| compound | space group | functional | remark | result |
|---|---|---|---|---|
| Pb4Hg2SnTe7 | R3m | AM05 | doubtful: it includes the strain energy of another functional's geometry | formation energy -0.25 eV per atom |
| Au1 Ba1 O2 | C2/m, monoclinic | mBEEF | - | density of states within about 0.4 eV of the Fermi level 1.152 states/eV per atom |
| Ag1 Mo1 | Amm2, orthorhombic | vdW-DF-cx | - | density of states within about 0.2 eV of the Fermi level 0.664 states/eV per atom |
| Al1 As2 Ga4 N3 | Imm2, orthorhombic | DFT (LDA) | - | density of states within about 0.2 eV of the Fermi level 0.061 states/eV per atom |
| Cu2ZrBi2 | P-3m1 | SOGGA11 | doubtful: it relaxed to a cell whose proportions differ from the given one's by over 8% | volume 22.9 Å³ per atom |
| Hg5 S1 Se2 Te2 | R3m, rhombohedral | M05 | - | theoretical smallest direct gap 0.796 eV |
| TaPd6Sb | P4/mmm | PET-OMAD-S (machine-learned potential) | - | formation energy -0.44 eV per atom |
| Ba1 Na4 Sb2 | R-3m, rhombohedral | DFT (r2SCAN) | - | density 3.549 g/cm³; mean distance to the nearest neighbour 3.192 Å; lattice constant a 5.290 Å; lattice constant c 27.39 Å; mean distance from the Sb site to its 10 nearest neighbours 3.394 Å |